Computed values

| Compound | Space group | Theory | Remark | Mean electron effective mass [m_e] |
|---|---|---|---|---|
| cubic I6 In1 Lu1 Rb2 | Fm-3m, cubic | LDA (VWN) | - | 0.32 |
| trigonal Hg1 Mg2 Te8 Zn5 | P3m1, trigonal | PBEsol+D3(BJ) | - | 0.09 |
| Hg3MgZn3Se7 | P1 | SOGGA | doubtful: the gap is so narrow that the bands may be inverted | 0.03 |
| rhombohedral Cd2 Hg2 Se1 Te3 | R3m, rhombohedral | TASK | - | 0.04 |
| Ac4Se3SBr4 | I-42m | GGA-PBEsol | - | 0.54 |
| CdZn3S3Se | R3m | TASK | - | 0.22 |
| trigonal Mg1 O6 Sn1 Te1 | P312, trigonal | PBEsol+D3(BJ)+U | - | 0.31 |
| BaCaAg4S4 | C2/m | SOGGA | - | 0.14 |
| cubic Cd1 F3 In1 | Pm-3m, cubic | DFT-LDA | - | 0.53 |
| monoclinic Al2 S2 Te1 | Cc, monoclinic | GGA-PBEsol | - | 0.40 |
| Zr3S2Se4 | P3m1 | DFT-LDA | doubtful: the gap is so narrow that the bands may be inverted | 0.49 |
| orthorhombic Be1 Mg4 Se2 Te3 | Imm2, orthorhombic | HSEsol | - | 0.22 |